{"compound": "AgAuIn2O4", "space_group": "P-6m2", "system": "holes", "method": "r2SCAN + spin-orbit coupling", "remark": "The undoped crystal's own electrons and holes change the coefficient by 10 μV/K or more up to 10²⁰ per cm³ at 300 K, up to 10²¹ at 600 K and up to 10²¹ at 900 K, and the second set's often at heavier doping and lower temperature too. Those values hang on the overlap, and on giving electrons and holes the same relaxation time. r2SCAN can close a real gap. HSE06 gives these bands a gap of 0.59 eV", "600 K Seebeck coefficient when doped to 1e+18 carriers per cubic centimeter [μV K⁻¹]": 36, "600 K Seebeck coefficient when doped to 1e+19 carriers per cubic centimeter [μV K⁻¹]": 41, "600 K Seebeck coefficient when doped to 1e+20 carriers per cubic centimeter [μV K⁻¹]": 80, "600 K Seebeck coefficient when doped to 1e+21 carriers per cubic centimeter [μV K⁻¹]": 122}
{"compound": "Ga₂CaP₂", "space_group": "P6₃/mmc, no. 194", "system": "conduction-band electrons", "method": "r2SCAN + spin-orbit coupling", "remark": "The undoped crystal's own electrons and holes change the coefficient by 10 μV/K or more up to 10¹⁸ per cm³ at 600 K and up to 10¹⁹ at 900 K, and the second set's often at heavier doping and lower temperature too. Those values hang on the gap, and on giving electrons and holes the same relaxation time. r2SCAN usually makes a gap too narrow. HSE06 gives these bands a gap of 0.76 eV", "600 K Seebeck coefficient when doped to 1e+18 carriers per cubic centimeter [μV K⁻¹]": -398, "600 K Seebeck coefficient when doped to 1e+19 carriers per cubic centimeter [μV K⁻¹]": -440, "600 K Seebeck coefficient when doped to 1e+20 carriers per cubic centimeter [μV K⁻¹]": -250, "600 K Seebeck coefficient when doped to 1e+21 carriers per cubic centimeter [μV K⁻¹]": -90}
{"compound": "Zr2Pd2AlSb", "space_group": "I-42d", "system": "electrons", "method": "r2SCAN + spin-orbit coupling", "remark": "The undoped crystal's own electrons and holes change the coefficient by 10 μV/K or more up to 10¹⁸ per cm³ at 600 K and up to 10¹⁹ at 900 K, and the second set's often at heavier doping and lower temperature too. Those values hang on the gap, and on giving electrons and holes the same relaxation time. HSE06 gives these bands a gap of 0.79 eV", "600 K Seebeck coefficient when doped to 1e+18 carriers per cubic centimeter [μV K⁻¹]": -547, "600 K Seebeck coefficient when doped to 1e+19 carriers per cubic centimeter [μV K⁻¹]": -450, "600 K Seebeck coefficient when doped to 1e+20 carriers per cubic centimeter [μV K⁻¹]": -258, "600 K Seebeck coefficient when doped to 1e+21 carriers per cubic centimeter [μV K⁻¹]": -93}
{"compound": "Ga4SnSb2Se", "space_group": "I-42m", "system": "holes", "method": "HSE06 + spin-orbit coupling", "600 K Seebeck coefficient when doped to 1e+18 carriers per cubic centimeter [μV K⁻¹]": 519, "600 K Seebeck coefficient when doped to 1e+19 carriers per cubic centimeter [μV K⁻¹]": 331, "600 K Seebeck coefficient when doped to 1e+20 carriers per cubic centimeter [μV K⁻¹]": 167, "600 K Seebeck coefficient when doped to 1e+21 carriers per cubic centimeter [μV K⁻¹]": 72}
{"compound": "Rh₂CaO₄", "space_group": "Fd3̄m, no. 227", "system": "holes", "method": "HSE06 + spin-orbit coupling", "600 K Seebeck coefficient when doped to 1e+18 carriers per cubic centimeter [μV K⁻¹]": 799, "600 K Seebeck coefficient when doped to 1e+19 carriers per cubic centimeter [μV K⁻¹]": 600, "600 K Seebeck coefficient when doped to 1e+20 carriers per cubic centimeter [μV K⁻¹]": 402, "600 K Seebeck coefficient when doped to 1e+21 carriers per cubic centimeter [μV K⁻¹]": 206}
{"compound": "K₂ZrB₂O₆", "space_group": "R3̄m, no. 166", "system": "holes", "method": "HSE06 + spin-orbit coupling", "600 K Seebeck coefficient when doped to 1e+18 carriers per cubic centimeter [μV K⁻¹]": 688, "600 K Seebeck coefficient when doped to 1e+19 carriers per cubic centimeter [μV K⁻¹]": 490, "600 K Seebeck coefficient when doped to 1e+20 carriers per cubic centimeter [μV K⁻¹]": 293, "600 K Seebeck coefficient when doped to 1e+21 carriers per cubic centimeter [μV K⁻¹]": 105}
{"compound": "YAg3S3", "space_group": "R-3", "system": "holes", "method": "r2SCAN + spin-orbit coupling", "600 K Seebeck coefficient when doped to 1e+18 carriers per cubic centimeter [μV K⁻¹]": 704, "600 K Seebeck coefficient when doped to 1e+19 carriers per cubic centimeter [μV K⁻¹]": 506, "600 K Seebeck coefficient when doped to 1e+20 carriers per cubic centimeter [μV K⁻¹]": 311, "600 K Seebeck coefficient when doped to 1e+21 carriers per cubic centimeter [μV K⁻¹]": 128}
{"compound": "delafossite copper gallium oxide", "space_group": "R3̄m, no. 166", "system": "holes", "method": "r2SCAN + spin-orbit coupling", "remark": "The undoped crystal's own electrons and holes change the coefficient by 10 μV/K or more up to 10¹⁸ per cm³ at 900 K, and the second set's often at heavier doping and lower temperature too. Those values hang on the gap, and on giving electrons and holes the same relaxation time. r2SCAN usually makes a gap too narrow. HSE06 gives these bands a gap of 2.43 eV", "600 K Seebeck coefficient when doped to 1e+18 carriers per cubic centimeter [μV K⁻¹]": 854, "600 K Seebeck coefficient when doped to 1e+19 carriers per cubic centimeter [μV K⁻¹]": 655, "600 K Seebeck coefficient when doped to 1e+20 carriers per cubic centimeter [μV K⁻¹]": 457, "600 K Seebeck coefficient when doped to 1e+21 carriers per cubic centimeter [μV K⁻¹]": 258}
{"compound": "scandium oxysulfide (Sc₂O₂S)", "space_group": "P3̄m1, no. 164", "system": "conduction-band electrons", "method": "r2SCAN + spin-orbit coupling", "600 K Seebeck coefficient when doped to 1e+18 carriers per cubic centimeter [μV K⁻¹]": -621, "600 K Seebeck coefficient when doped to 1e+19 carriers per cubic centimeter [μV K⁻¹]": -423, "600 K Seebeck coefficient when doped to 1e+20 carriers per cubic centimeter [μV K⁻¹]": -231, "600 K Seebeck coefficient when doped to 1e+21 carriers per cubic centimeter [μV K⁻¹]": -80}
{"compound": "Sr₆ScAlB₆O₁₈", "space_group": "R3̄, no. 148", "system": "holes", "method": "r2SCAN + spin-orbit coupling", "remark": "The holes are so heavy that they may hop rather than move in bands, which the calculation assumes", "600 K Seebeck coefficient when doped to 1e+18 carriers per cubic centimeter [μV K⁻¹]": 842, "600 K Seebeck coefficient when doped to 1e+19 carriers per cubic centimeter [μV K⁻¹]": 644, "600 K Seebeck coefficient when doped to 1e+20 carriers per cubic centimeter [μV K⁻¹]": 445, "600 K Seebeck coefficient when doped to 1e+21 carriers per cubic centimeter [μV K⁻¹]": 246}
{"compound": "WSeS", "space_group": "P-3m1", "system": "electrons", "method": "HSE06 + spin-orbit coupling", "600 K Seebeck coefficient when doped to 1e+18 carriers per cubic centimeter [μV K⁻¹]": -664, "600 K Seebeck coefficient when doped to 1e+19 carriers per cubic centimeter [μV K⁻¹]": -466, "600 K Seebeck coefficient when doped to 1e+20 carriers per cubic centimeter [μV K⁻¹]": -273, "600 K Seebeck coefficient when doped to 1e+21 carriers per cubic centimeter [μV K⁻¹]": -116}
{"compound": "Au₂HgF₈", "space_group": "P4/mcc, no. 124", "system": "conduction-band electrons", "method": "HSE06 + spin-orbit coupling", "600 K Seebeck coefficient when doped to 1e+18 carriers per cubic centimeter [μV K⁻¹]": -614, "600 K Seebeck coefficient when doped to 1e+19 carriers per cubic centimeter [μV K⁻¹]": -416, "600 K Seebeck coefficient when doped to 1e+20 carriers per cubic centimeter [μV K⁻¹]": -226, "600 K Seebeck coefficient when doped to 1e+21 carriers per cubic centimeter [μV K⁻¹]": -76}
{"compound": "OsGe2", "space_group": "C2/m", "system": "electrons", "method": "HSE06 + spin-orbit coupling", "600 K Seebeck coefficient when doped to 1e+18 carriers per cubic centimeter [μV K⁻¹]": 87, "600 K Seebeck coefficient when doped to 1e+19 carriers per cubic centimeter [μV K⁻¹]": -24, "600 K Seebeck coefficient when doped to 1e+20 carriers per cubic centimeter [μV K⁻¹]": -211, "600 K Seebeck coefficient when doped to 1e+21 carriers per cubic centimeter [μV K⁻¹]": -83}
{"compound": "ordered ZnSiSb₀.₅As₁.₅", "space_group": "C2, no. 5", "system": "conduction-band electrons", "method": "HSE06 + spin-orbit coupling", "600 K Seebeck coefficient when doped to 1e+18 carriers per cubic centimeter [μV K⁻¹]": -439, "600 K Seebeck coefficient when doped to 1e+19 carriers per cubic centimeter [μV K⁻¹]": -267, "600 K Seebeck coefficient when doped to 1e+20 carriers per cubic centimeter [μV K⁻¹]": -169, "600 K Seebeck coefficient when doped to 1e+21 carriers per cubic centimeter [μV K⁻¹]": -82}
{"compound": "HgTl₂GeTe₄", "space_group": "I4̄2m, no. 121", "system": "conduction-band electrons", "method": "HSE06 + spin-orbit coupling", "600 K Seebeck coefficient when doped to 1e+18 carriers per cubic centimeter [μV K⁻¹]": -301, "600 K Seebeck coefficient when doped to 1e+19 carriers per cubic centimeter [μV K⁻¹]": -278, "600 K Seebeck coefficient when doped to 1e+20 carriers per cubic centimeter [μV K⁻¹]": -131, "600 K Seebeck coefficient when doped to 1e+21 carriers per cubic centimeter [μV K⁻¹]": -57}
{"compound": "lead(II) telluride (PbTe)", "space_group": "P6₃/mmc, no. 194", "system": "conduction-band electrons", "method": "r2SCAN + spin-orbit coupling", "remark": "The undoped crystal's own electrons and holes change the coefficient by 10 μV/K or more up to 10¹⁹ per cm³ at 300 K, up to 10²⁰ at 600 K and up to 10²⁰ at 900 K, and the second set's often at heavier doping and lower temperature too. Those values, of which some even have their sign reversed, hang on the overlap, and on giving electrons and holes the same relaxation time. r2SCAN can close a real gap. HSE06 gives these bands no gap", "600 K Seebeck coefficient when doped to 1e+18 carriers per cubic centimeter [μV K⁻¹]": 6, "600 K Seebeck coefficient when doped to 1e+19 carriers per cubic centimeter [μV K⁻¹]": -1, "600 K Seebeck coefficient when doped to 1e+20 carriers per cubic centimeter [μV K⁻¹]": -53, "600 K Seebeck coefficient when doped to 1e+21 carriers per cubic centimeter [μV K⁻¹]": -43}